DFT results

At the r²SCAN level, a Ga atom (neighbours O at 1.90, 1.91, 1.94, 1.94 and 1.94 Å; nearest metal Ga at 2.88 Å; 2.41 Å from the defect) at interstitial H (charge +1; as a hydroxyl; nearest metals Zn at 2.3 Å, Ga at 2.4 Å, Ga at 2.9 Å, Zn at 3.0 Å and Ga at 3.1 Å) in amorphous GaZnO_x (Ga/Zn = 2/1) (remark: such values missed their lab check; a learned potential made the glass; includes a lasting rearrangement of the glass) shows a ⁷¹Ga quadrupolar coupling constant C_Q of -12.8 MHz and a η (EFG) of 0.74.

According to LAK on r2SCAN geometries, a Ga atom (bonded to 4 O; to 5 O without the defect; 3.94 Å from the defect) at an O vacancy (charge 0; the missing O was bonded to 1 In and 2 Ga; nearest metals In at 1.4 Å, Ga at 1.5 Å, Ga at 2.5 Å, In at 3.4 Å and Ga at 3.6 Å) in amorphous InGaO_x (In/Ga = 1/5) (remark: such values missed their lab check; a learned potential made the glass) has a ⁷¹Ga quadrupolar coupling constant C_Q of -12.8 MHz.

At the r²SCAN level, a Ga atom (bonded to 4 O; to 5 O without the defect; 2.02 Å from the defect) at an O vacancy (charge 0; the missing O was bonded to 3 Ga; nearest metals Ga at 1.4 Å, Ga at 1.6 Å, Ga at 2.0 Å, Ga at 2.8 Å and Zn at 3.1 Å) in amorphous Ga-Zn oxide (Ga:Zn = 5:1) (remark: such values missed their lab check; a learned potential made the glass) shows a ⁷¹Ga quadrupolar coupling constant C_Q of 15.6 MHz and a η (EFG) of 0.73.